compound & symmetry & case & method & remark & calculated band gap [eV] & experiment \\
\hline
Hf3Pt2NiAl3 & P-62m & +2.4% uniaxial strain along [0001] & HSEsol & - & 0.00 & - \\
Y$_{4}$Co$_{3}$Zn & Pmm2, No. 25 & under biaxial strain of +1% in the (010) plane & WC & - & 0.00 & - \\
CdTe & P$\bar{3}$m1, No. 164 & - & rev-vdW-DF2 & - & 0.74 & CdTe (sphalerite, F-43m): band gap = 1.5 eV (at Γ) \\
Ti$_{5}$Co$_{2}$ & C2/c, No. 15 & +2% strain applied along the [010] axis & GGA-PBEsol & - & 0.00 & - \\
TaIr & P4/nmm, No. 129 & - & PBEsol+SOC & - & 0.00 & - \\
Mg$_{2}$Co$_{2}$Ga & Immm, No. 71 & at the lattice parameters of Mg$_{2}$Pd$_{2}$Ga & PBEsol+DMFT & - & 0.00 & - \\
Si$_{3}$Ge$_{5}$ & P$\bar{4}$3m, No. 215 & - & GGA-PBEsol & - & 0.30 & - \\
SnPt$_{2}$SSe$_{5}$ & P3m1, No. 156 & under biaxial strain of -3.6% in the (0001) plane & LDA & - & 0.42 & - \\
CoPd5 & R32 & -1% biaxial strain in the (0001) plane & PBEsol+DMFT & - & 0.00 & - \\
V5CoSi2 & P-4m2 & +2.4% uniaxial strain along [110] & r²SCAN & - & 0.00 & - \\
As$_{2}$O$_{3}$ & R3m, No. 160 & under uniaxial strain of -3% in the [1$\bar{1}$00] direction, other dimensions fixed & rVV10 & doubtful: it relaxed to a cell whose proportions differ from the given one's by over 8% & 2.72 & unstrained As2O3 (phase not stated): band gap = 4.0 eV \\
KTlO & C2/m, No. 12 & - & DD-PBE0 & - & 2.19 & - \\
scheelite-type BaMoO$_{4}$ & I4$_{1}$/a, No. 88 & under biaxial strain of +1.5% in the (001) plane & B3PW91 & - & 5.98 & unstrained BaMoO4 (scheelite, I41/a): optical gap = 4.3 eV (powder, solid-state synthesis at 900 C, crystallite size 154 nm, UV-Vis absorption) \\
In$_{2}$Si$_{4}$O$_{11}$ & P$\bar{1}$, No. 2 & - & HSE06+D3 & - & 4.06 & - \\
Mg$_{5}$Au$_{3}$ & Cmmm, No. 65 & - & HSE & - & 0.00 & - \\
InF$_{3}$ & R$\bar{3}$c, No. 167 & under biaxial strain of -1% in the (0001) plane & PBEsol+D3(BJ) & - & 4.12 & unstrained InF3 (R-3c): band gap = 8.2 eV \\
BaNiSn2 & Cmcm & - & r²SCAN & - & 0.00 & - \\
Cd$_{2}$Hg$_{2}$ZnTe$_{5}$ & I$\bar{4}$m2, No. 119 & - & B3PW91 & - & 1.10 & - \\
NaAg$_{2}$ScCl$_{6}$ & R3, No. 146 & - & HSE & - & 4.22 & - \\
NbZrSTe$_{3}$ & P3m1, No. 156 & - & vdW-DF3-opt2 & - & 0.00 & - \\
Na2CN2 & C2/m & +1% biaxial strain in the (001) plane & HSE & doubtful: the differences between the cells may be largely numerical noise or rounding & 4.23 & - \\
beta-Zn$_{2}$V$_{2}$O$_{7}$ & C2/m, No. 12 & - & MGGAC & - & 2.90 & - \\
Cs2Ba2STe2 & C2/m & - & HSE & - & 2.83 & - \\
Hf$_{2}$TiW$_{3}$C$_{2}$ & P3m1, No. 156 & - & HSE & - & 0.00 & - \\